Within ωB97M-V/SMD//B3LYP-D4, the aqueous-phase hydrolysis of the Si-O linkage by H3O⁺ in the Si(OH)F2-OSi(OH)3 cluster representing SiO2 (3 additional explicit water molecules, 1 M etchant, associative mechanism) (remark: this method missed its lab check; probably too high, as the hydronium must stay beside the bond) is found to have an electronic energy of the hydrogen-transfer transition state (TS3) referenced to the infinitely separated reactants of 6.5 kJ/mol. Within ωB97M-V/SMD//B3LYP-D4, the aqueous cleavage of the W-O bond of WO2(OH)-OWO2OH (a cluster model of WO3) by HF (2 further explicit waters, etchant at 1 mol/L, a path on which the metal first binds the new group) (remark: this method missed its lab check; no saddle was found, so a constrained structure stands in for it; includes the metal's uptake of water; the metal may hold too few waters; forms with a further bridge, which can be much lower, were left out) is found to have an electronic energy of the third transition state (W–O bond breaking) with respect to the separated reactants of -71.2 kJ/mol. Within ωB97M-V/SMD//B3LYP-D4, the B-O bond of BF2-OSi(OH)3 (model cluster of borosilicate glass) cleaved in water by two HF units (microsolvated by 3 additional H2O, c(preassociated etchant) = 1 mol/L, associative path) (remark: this method missed its lab check; no saddle was found, so a constrained structure stands in for it) is found to have an electronic energy of the third transition state (B–O bond breaking) with respect to the separated reactants of -16.8 kJ/mol. Within ωB97M-V/SMD//B3LYP-D4, HF attack on a Sn(OH)3-OSn(OH)3 cluster representing SnO2 with Sn–O bond rupture in aqueous medium (6 additional explicit H₂O, etchant at 1 mol L⁻¹, path starting with binding of the new group at the metal center) (remark: this method missed its lab check; the vibrations don't confirm a saddle; includes the metal's uptake of water; the metal may hold too few waters; forms with a further bridge, which can be much lower, were left out) is found to have an electronic energy of the third transition state (Sn–O bond breaking) with respect to the separated reactants of -179.3 kJ/mol.